First-principles data

r2SCAN meta-GGA predicts that monoclinic nickel magnesium antimonide Ni4MgSb (No. 12) (at the lattice parameters of Ni4ZnSb) has a mean nearest-neighbour distance of 2.547 Å and an average distance from the Mg site to its 12 nearest neighbors of 2.606 Å.

MS0 predicts that tetragonal lithium aluminum fluoride Li2AlF5 (No. 123) (remark: doubtful) has a m_h* (harmonic average over directions) of 2.727 m₀.

r2SCAN meta-GGA gives tetragonal Rb2ZnGeSe4 (No. 121) a m_h* (harmonic average over directions) of 0.694 m₀.

PBEsol0 gives trigonal cesium thallium iodide CsTl2I3 (No. 164) (at the lattice parameters of CsK2I3) a calculated electronic band gap of 3.9 eV.

DFT (PBEsol) gives AgNbWAl9 (Fmm2) a ΔH_f of -0.1 eV/atom.

HSEsol gives orthorhombic AgAl3 intermetallic (No. 47) a calculated electronic band gap of 0.0 eV.

DFT (PBEsol) gives tetragonal In2NiCu intermetallic (No. 123) a lowest zone-center optical phonon frequency (negative if imaginary) of 95.10 cm^-1.

HSE06 hybrid DFT gives CaBi2HfO6 (R3) (-2.4% biaxial strain in the (0001) plane) a cell volume per atom of 15 Å³/atom.